{"compound": "bare Cu(111)", "system": "one impact of a neutral 25 eV Cl atom, incident along the normal, aimed at a point 0.1 Å from the highest Cu atom, on a line that passes 0.10 Å from Cu at the top and 1.36 Å from Cu 2.1 Å below the top, slab at 0 K, at the moment of the greatest force on the projectile", "method": "PBEsol on r2SCAN geometries", "remark": "not checked against measurements; one trajectory, not a mean", "system potential energy measured from that of the unperturbed target and the free projectile [eV]": 15.18}
{"compound": "hydrogen-free a-SiOC containing 9 at.% carbon (Si42C10O64 cell)", "system": "reaction Si-O + HBr → Si-Br + H-O of one molecule with one Si-O bond, avg. over 3 typical bond sites", "method": "r2SCAN+rVV10", "remark": "this method missed its lab check on reaction energies; the glass is a bond-switching model; at some sites the attacked bond doesn't fully break", "energy of the product minus that of the free molecule plus the empty glass [eV]": 1.32}
{"compound": "CO2 at the clean hexagonal La2O3(0001) surface", "system": "coverage 0.83 × 10¹⁴ cm⁻², molecular state", "method": "r2SCAN+rVV10", "remark": "a bond of the surface opens", "distortion energy of the surface on adsorption [eV]": 3.26, "deformation energy of the adsorbate [eV]": 3.60, "E_int between the deformed adsorbate and surface [eV]": -8.29, "nonlocal correlation contribution to the adsorption energy (dispersion) [eV]": -0.23, "change in zero-point energy upon adsorption [eV]": 0.07, "highest adsorbate harmonic frequency [cm-1]": 1447}
{"compound": "Y,F-codoped t-Hf0.5Zr0.5O2 (P42/nmc) with 3.12% Y on the cation sublattice and 1.56% F on the anion sublattice", "system": "zero external stress, random alloy modelled by one Zr16Hf15YO63F SQS", "method": "r2SCAN+rVV10", "remark": "this method missed its lab check", "ΔE vs. Pca2_1 [meV per formula unit]": 52.3}
{"compound": "atomic I adsorbed on Si-terminated IrSi(011) (axes b < a < c) precovered with 8.3 I per nm²", "system": "1.57 nm² cell", "method": "r2SCAN+rVV10//rev-vdW-DF2", "remark": "the same calculation in rev-vdW-DF2 missed its lab check on clean surfaces; the layer rearranges into a higher form than its reference, and a lower one may exist", "adsorption energy, with more negative values meaning stronger binding [eV]": -1.15, "adsorption energy difference from the bare surface (positive if weaker) [eV]": 1.52}
{"compound": "interstitial Bi in amorphous Ti42Si8N50", "system": "optimized from starting points in the largest free-volume pockets, avg. over sites", "method": "r²SCAN", "remark": "not checked against measurements; a learned potential made the glass", "formation energy in the Bi-rich limit (bulk Bi reference) [eV]": 1.02}
{"compound": "Zn4SeS3", "space_group": "P-43m, #215", "system": "Mn atom occupying a Zn lattice site (Mn(Zn)), chemically ordered alloy, elemental reservoirs (Δμi = 0 for all species)", "method": "r2SCAN with HSE06 band edges", "remark": "not checked against measurements", "energy of defect formation with the Fermi level at the gap centre [eV]": -0.26, "lowest-formation-energy charge state at midgap [e]": 0.00}
{"compound": "MgZn7Se8", "space_group": "F-43m", "system": "C on Se's site, an ordered alloy, on the 16e site with 3 Zn + 1 Mg neighbours at a mean 2.47 Å, in the growth that favours it most, with chemical potentials relative to the elements of 0 eV for C and -1.7 eV for Se", "method": "r2SCAN with HSE06 band edges", "remark": "an unsure finite-size correction; not checked against measurements", "formation energy (charge +4, Fermi level at VBM) [eV]": 4.80}
{"compound": "reaction Rh(cod)(Cp)* → Rh(cyclo[CH2CH2CHCHCH2CHCHCH])(Cp)* + H* on Rh(211) precovered with 7.9 NH per nm²", "system": "1.78 nm² cell, cod: 1,5-cyclooctadiene", "method": "optB88-vdW//rev-vdW-DF2", "remark": "the same calculation in rev-vdW-DF2 missed its lab check on clean surfaces' barriers", "activation energy (Ea) relative to the adsorbed reactant state [eV]": 1.32}
{"compound": "the aqueous cleavage of the Ge-O bond of Ge(GeH3)(OH)2-OGeH3 (a cluster model of germanium's native oxide) by H2O2 (keeping its O-O bond)", "system": "3 further explicit waters, etchant at 1 mol/L, associative path", "method": "ωB97M-V/SMD//B3LYP-D4", "remark": "this method missed its lab check", "ΔEel(separated reactants → product complex) [kJ mol⁻¹]": -30.4}
{"compound": "amorphous oxide with a metal composition of In:Ga:Zn = 2:1:3", "system": "O atom (neighbours Zn at 1.88 Å (which has 3 O), In at 2.07 Å (5 O), In at 2.15 Å (5 O), Zn at 2.22 Å (5 O)), pristine, quenched model 3", "method": "r2SCAN ΔSCF", "remark": "not checked against measurements; a learned potential made the glass", "ΔBE(O 1s) relative to the O mean in the defect-free film [eV]": 0.20}
{"compound": "non-crystalline Ga-Zn oxide of metal composition Ga:Zn = 1:5", "system": "H atom (neighbours Zn at 1.74 Å (which has 3 O), Zn at 1.80 Å (3 O), Ga at 2.15 Å (3 O); nearest O at 2.55 and 2.60 Å) at an O vacancy holding one H (charge 0; as H on metal; the missing O was bonded to 1 Ga and 2 Zn; nearest metals Ga at 1.6 Å, Zn at 1.9 Å, Zn at 1.9 Å, Zn at 2.9 Å and Ga at 3.2 Å)", "method": "HSE06 on r2SCAN geometries", "remark": "a learned potential made the glass; it may ionize in a larger cell; this form is never the stable one in HSE06", "spin-up minus spin-down s-electron count in the atomic PAW sphere [electrons]": 0.053}
{"compound": "gallium(III) antimonide", "space_group": "F-43m, #216", "system": "Mg_Ga substitutional defect at a 90° Shockley partial with Ga core, Burgers vector 1/6⟨112⟩, line along ⟨110⟩, glide plane (111), core structure: glide set, with the double-period reconstruction, one defect per 17.3 Å of line", "method": "HSE06 on r2SCAN geometries", "remark": "not checked against measurements; an electronic state is unsure", "thermodynamically stable defect charge state at the core, midgap Fermi level [e]": -1, "thermodynamically stable defect charge state in bulk, midgap Fermi level [e]": -1}
{"compound": "initially clean amorphous Al2O3 with 0.9 O atoms per nm² replaced by S", "system": "reaction O(surface) + 1/2 S2(g) → S(surface) + 1/2 O2(g), periodic surface cell, 1.11 nm² in area", "method": "r2SCAN+rVV10", "remark": "not checked against measurements; one patch of a glass that a learned potential made", "average reaction energy from zero to this coverage [eV]": 1.85}
{"compound": "diamond cubic elemental silicon", "space_group": "Fd-3m, #227", "system": "Te-Te pair (Te(Si)–Te(Si)), charge +1, spin 1/2, about C3v symmetry, nucleus: Si with 3 Si at 2.33 to 2.34 Å and 1 Te at 2.57 Å, with the most spin, mean of 3 alike", "method": "HSE06", "remark": "probably depends on the cell's size; the isotropic part lacks core polarization", "²⁹Si principal hyperfine coupling constant (smallest in magnitude) [MHz]": -2.07, "²⁹Si A-tensor principal component of second-largest magnitude [MHz]": -2.16, "largest-magnitude principal component of A(²⁹Si) [MHz]": -29.9}
{"compound": "Hf0.5Zr0.5O2:(Al,H) in the polar Pca2₁ phase, 6.25% cation-site Al and 3.12% anion-site H", "system": "σ = 0, Hf15Zr15Al2O62H2 SQS (one configuration), monodomain, direction 1 = longest axis, direction 3 = +P defined from the fluorite structure", "method": "HSE06", "remark": "not checked against measurements", "piezoelectric stress constant e33 [C m⁻²]": -1.40, "piezoelectric stress constant e31 [C m⁻²]": -1.88, "piezoelectric stress constant e32 [C m⁻²]": -1.43, "piezoelectric stress constant e15 [C m⁻²]": -0.34, "piezoelectric stress constant e24 [C m⁻²]": 0.69}
{"compound": "bare (001) surface of monoclinic HfO2", "system": "C atom (in C4F4; bonded to F and 2 C) of reacted hexafluorobutadiene (split into C4F4 (on Hf and O) and 2 × F (on Hf)), at a coverage of 0.95/nm²", "method": "r2SCAN on r2SCAN+rVV10 geometries", "remark": "the surface is metastable, as it has a lower form; other products may be lower; less sure, as electrons probably drifted into a level that the hole pulls down", "net Bader charge of the core-ionized carbon atom, core-hole charge included [e]": -0.48, "screening electrons gained by the adsorbate with the core hole (Bader count, which overstates charge transfer)": 0.38}
{"compound": "a rearranged form of amorphous Ta2O5 with OH, after adsorbing 1.6 HCl per nm²", "system": "1.27 nm² cell", "method": "r2SCAN+rVV10", "remark": "one patch of a glass that a learned potential made; the starting surface has a lower form", "average Bader charge on added H atoms coordinated to 1 O [e]": 0.63, "d(H-O), mean for added H bonded to 1 O [Å]": 0.971}
{"compound": "CoSi2", "space_group": "Fm-3m", "system": "interstitial Cr next to a vacancy of Co, in a hole beside the vacant site", "method": "r²SCAN", "remark": "it's magnetic in only some functionals", "defect relaxation volume (192-site supercell) [Å3]": 3.8, "nearest defect atom–Si distance [Å]": 2.39, "distance from the Cr defect atom to the center of the vacant site [Å]": 2.64, "Q_Bader(Cr), defect atom [e]": 0.55, "on-site magnetic moment of the Cr point defect, component along the net moment of the supercell [μ_B]": 1.56}
{"compound": "diffusion of F along the (11-21)[1-100] symmetric tilt GB in hcp Ru", "method": "GGA-PBEsol", "remark": "the same calculation in r2SCAN missed its lab check", "F_Ru–V_Ru pair migration barrier along [1-100] [eV]": 1.98, "F_Ru–V_Ru pair migration barrier along [11-2-6] [eV]": 2.12, "interstitial F migration energy along [1-100] [eV]": 0.80, "interstitial F migration energy along [11-2-6] [eV]": 0.80}
{"compound": "non-crystalline Ga-Zn oxide of metal composition Ga:Zn = 2:1", "system": "Zn atom (bonded to 4 O; 3.50 Å from the defect) at an O vacancy holding one H (charge -1; as H on metal; the missing O was bonded to 2 Ga and 2 Zn; nearest metals Ga at 1.6 Å, Ga at 2.1 Å, Zn at 2.4 Å, Zn at 3.3 Å and Zn at 3.4 Å)", "method": "HSE06 on r2SCAN geometries", "remark": "such values missed their lab check; a learned potential made the glass; metals trap two of the electrons; includes a lasting rearrangement of the glass; the sign means little, as η is near 1", "⁶⁷Zn quadrupolar coupling constant C_Q [MHz]": -14.5}
{"compound": "β-Si3N4(10-10) with 4.5 NH2 and 4.5 NH per nm², after adsorbing 3.0 HF per nm²", "system": "periodic surface cell, 1.32 nm² in area", "method": "r2SCAN+rVV10", "remark": "from a provisional projection", "mean F-Si ICOHP for added F bonded to 1 Si [eV]": -8.32, "mean fluorine–silicon bond order (ICOBI) for added fluorine bound to 1 Si": 0.60}
{"compound": "4H-carborundum", "system": "vanadium atom occupying a Si lattice site neighboring a Si-on-C antisite defect, 4H polytype, charge +2, spin 1/2, on the hexagonal site of C and the hexagonal site of Si, about Cs symmetry, nucleus: C with 4 Si at 1.86 to 1.89 Å, 4.03 Å from the atom with the most spin", "method": "PBEsol on HSE06 geometries", "isotropic ¹³C hyperfine coupling constant [MHz]": 6.56, "axial component b of the carbon-13 hyperfine tensor (A∥ = a + 2b) [MHz]": 1.10, "spin-up minus spin-down electron count in the atom's Voronoi cell [electrons]": 0.009}
{"compound": "gas-phase dissociation CoCp(thf)⁺ → CoCp⁺ + THF", "system": "thf: tetrahydrofuran", "method": "ωB97M-V//ωB97X-D3(BJ)", "remark": "not checked against measurements", "D(0 K) [eV]": 2.30}